{"compound": "Zr₃Rh₄Ni", "space_group": "P4/mmm", "method": "PET-OMat-S (machine-learned potential)", "average volume per atom [Å3/atom]": 16.5}
{"compound": "Ag₅Al₄", "space_group": "P1̄", "method": "PET-MAD-S 1.6 (machine-learned potential)", "average volume per atom [Å3/atom]": 16.5}